First-principles data

We ran DFT (r2SCAN) on C$_{5}$MoNb$_{4}$ in I4/m and found that its total magnetic moment per atom is 0.0 Bohr magnetons per atom.